Computed values

When Bi2 K1 O6 Sr1 (I4̄2m, #121) is calculated with r2SCAN meta-GGA, the net magnetic moment μ is 0.0 μ_B/atom.

When ordered LiMg₀.₅Hg₀.₅P (I4̄2d, #122) is calculated with r2SCAN meta-GGA, the net magnetic moment μ is 0.0 μ_B/atom.

We ran DFT (PBEsol) on Nb4 O5 Ti1 (R3̄m, #166) and found that its net magnetic moment μ is 0.0 μ_B/atom.

We ran r2SCAN meta-GGA on O9 P2 Sb2 Tl2 (P1̄, #2) and found that its net magnetic moment μ is 0.0 μ_B/atom.

We ran r2SCAN+rVV10 on Mn1 Nb1 Te1 (F4̄3m, #216) and found that its net magnetic moment μ is 0.0 μ_B/atom.

When Nb3 O14 Pr3 Sr2 (C2, #5) is calculated with r2SCAN meta-GGA (remark: 4f moments left out), the net magnetic moment μ is 0.0 μ_B/atom.

When Pt1 Te3 (Ia3̄d, #230) is calculated with r2SCAN+rVV10, the net magnetic moment μ is 0.0 μ_B/atom.

We ran r2SCAN meta-GGA on Ca2 Mg6 N6 Sn1 (R3̄, #148) and found that its net magnetic moment μ is 0.0 μ_B/atom.

We ran r2SCAN+rVV10 on Ge1 In4 Se8 Tl2 (P4, #75) and found that its net magnetic moment μ is 0.0 μ_B/atom.

We ran r2SCAN+rVV10 on Cl1 O1 Sb1 (R3̄, #148) and found that its net magnetic moment μ is 0.0 μ_B/atom.

We ran r2SCAN meta-GGA on CdZnGe2As4 (I-4) and found that its net magnetic moment μ is 0.0 μ_B/atom.

When Bi1 Po2 Te2 (R3̄m, #166) is calculated with rev-vdW-DF2, the net magnetic moment μ is 0.0 μ_B/atom.

We ran r2SCAN meta-GGA on KLa3Sc2Ru4As4O5 (P4/mmm) and found that its net magnetic moment μ is 0.0 μ_B/atom.

We ran r2SCAN+rVV10 on ordered Ga₂Te₁.₇₅Se₁.₂₅ (Pm, #6) and found that its net magnetic moment μ is 0.0 μ_B/atom.

When In1 Ir2 S4 (Fd3̄m, #227) is calculated with r2SCAN+rVV10, the net magnetic moment μ is 0.0 μ_B/atom.

We ran DFT (PBEsol) on Co3 Ga4 Ru1 (I4/mmm, #139) and found that its net magnetic moment μ is 0.0 μ_B/atom.

When H1 O2 Ru1 (P2₁, #4) is calculated with r2SCAN meta-GGA, the net magnetic moment μ is 0.0 μ_B/atom.

We ran r2SCAN+U on Bi1 Cu1 O2 (R3̄m, #166) and found that its net magnetic moment μ is 0.0 μ_B/atom.

When Ge11 N6 Sr14 (Pmn2₁, #31) is calculated with r2SCAN+rVV10, the net magnetic moment μ is 0.0 μ_B/atom.

When CsCl-type CuBe is calculated with DFT (PBEsol), the net magnetic moment μ is 0.0 μ_B/atom.

We ran r2SCAN+rVV10 on As2 Hg1 Sn1 (I4̄2d, #122) and found that its net magnetic moment μ is 0.0 μ_B/atom.

We ran r2SCAN+rVV10 on LuAgS2 (I41md) and found that its net magnetic moment μ is 0.0 μ_B/atom.

When K3AgAl4O8 (P21/c) is calculated with r2SCAN+rVV10, the net magnetic moment μ is 0.0 μ_B/atom.

When Pb2SnGeS4 (R3m) is calculated with r2SCAN meta-GGA, the net magnetic moment μ is 0.0 μ_B/atom.